First-principles data

HSE06-D3(BJ)//r2SCAN+rVV10 predicts that the reaction [C5H7O2]* + Ti(NMe2)4 → NMe2* + [C5H7O2]Ti(NMe2)3 (Ti(NMe2)4 = tetrakis(dimethylamido)titanium) at a full inhibitor layer of acetylacetone (enol) (bound by Hacac + NH2* → C5H7O2* + NH3; 3.4 per nm²), less one molecule per cell, on a-Si3N4 with an areal density of 4.3 per nm² for NH2 and 4.3 per nm² for NH (supercell area of 1.16 nm²) (remark: not checked against measurements; from a constrained structure, not a true saddle; its edge-sharing tetrahedra may be unusually reactive; one patch of a glass that a learned potential made; the slab has a lower form) has a ΔE‡ relative to the separated reactants of 3.45 eV and an activation energy from the adsorbed state of 3.94 eV.
r2SCAN+rVV10 gives the reaction MoO2Cl2 → MoO2Cl* + Cl* at a full inhibitor layer of hexamethyldisilazane (bound by SiMe3(NHSiMe3) → Si2C6H18N* + ½ H2; 1.7 per nm²), less one molecule per cell, on clean TiN(100) surface (supercell area of 1.78 nm²) (remark: not checked against measurements; its electronic state is in doubt) a ΔE‡ relative to the separated reactants of -4.22 eV, an activation energy from the adsorbed state of 0.80 eV, a change in transition-state energy due to the inhibitor (inhibited − uninhibited, most favorable site on each) of -0.27 eV and a reaction energy with the products still adsorbed, referenced to the separated reactants of -4.56 eV.
r2SCAN+rVV10 predicts that the reaction TaCl5 → TaCl4* + Cl* at a full inhibitor layer of aniline (bound by aniline → C6H6N* + ½ H2; 2.0 per nm²), less one molecule per cell, on bare W(110) (1.48 nm² cell) (remark: not checked against measurements; the inhibitors move aside, over an unknown barrier) has a ΔE‡ relative to the separated reactants of -4.87 eV, an activation energy from the adsorbed state of 0.04 eV and a reaction energy with the products still adsorbed, referenced to the separated reactants of -4.89 eV.
optB88-vdW//r2SCAN+rVV10 gives the reaction MoO2Cl2 → MoO2Cl* + Cl* at a full inhibitor layer of phenol (bound by phenol → C6H5O* + ½ H2; 2.6 per nm²) on bare Mo(110) surface (supercell area of 1.54 nm²) (remark: not checked against measurements; from a constrained structure, not a true saddle) a ΔE‡ relative to the separated reactants of 0.22 eV and an activation energy from the adsorbed state of 0.90 eV.
ωB97M-V//r2SCAN+rVV10 predicts that the reaction [C2F3O2]* + Ru(EtCp)2 → EtCp* + [C2F3O2]Ru(EtCp) (Ru(EtCp)2 = bis(ethylcyclopentadienyl)ruthenium) at a full inhibitor layer of CF3COOH (bound by CF3COOH + OH* → C2O2F3* + H2O; 3.4 per nm²) on OH-terminated amorphous SiO2 (4.1 OH nm⁻²) (supercell area of 1.45 nm²) (remark: not checked against measurements; from a constrained structure, not a true saddle; one patch of a glass that a learned potential made; the slab has a lower form) has a ΔE‡ relative to the separated reactants of 2.76 eV.
ωB97M-V//r2SCAN+rVV10 gives the reaction [C2H3O2]* + HfCp(NMe2)3 → NMe2* + [C2H3O2]Hf(C5H5)(NMe2)2* (HfCp(NMe2)3 = (cyclopentadienyl)tris(dimethylamido)hafnium) at a full inhibitor layer of acetic acid (bound by AcOH + OH* → C2H3O2* + H2O; 6.7 per nm²), less one molecule per cell, on amorphous HfO2 with 6.7 OH per nm² (1.19 nm² cell) (remark: not checked against measurements; one patch of a glass that a learned potential made) a ΔE‡ relative to the separated reactants of 1.41 eV, an activation energy from the adsorbed state of 2.31 eV and a reaction energy with the products still adsorbed, referenced to the separated reactants of 0.79 eV.
rev-vdW-DF2//r2SCAN+rVV10 gives the reaction Ru(C6H6)(chd) → Ru(chd)* + C6H6* (Ru(C6H6)(chd) = (benzene)(1,3-cyclohexadiene)ruthenium) at a full inhibitor layer of aniline (bound by aniline → C6H6N* + ½ H2; 1.9 per nm²) on bare Ru(0001) surface (supercell area of 1.57 nm²) (remark: not checked against measurements; from a constrained structure, not a true saddle; the inhibitors move aside, over an unknown barrier; the top may be a constrained point on the way into the layer) a ΔE‡ relative to the separated reactants of 0.48 eV and a change in transition-state energy due to the inhibitor (inhibited − uninhibited, most favorable site on each) of 3.04 eV.
rev-vdW-DF2//r2SCAN+rVV10 predicts that the reaction Ta(NMe2)5 → Ta(NMe2)4* + NMe2* (Ta(NMe2)5 = pentakis(dimethylamido)tantalum) at a full inhibitor layer of acetylacetone (enol) (bound by Hacac → C5H7O2* + ½ H2; 2.7 per nm²), less one molecule per cell, on bare Cu(111) surface (supercell area of 1.48 nm²) (remark: not checked against measurements; an unconfirmed saddle; the inhibitors move aside, over an unknown barrier) has a ΔE‡ relative to the separated reactants of 1.02 eV, an activation energy from the adsorbed state of 1.83 eV and a change in transition-state energy due to the inhibitor (inhibited − uninhibited, most favorable site on each) of 0.66 eV.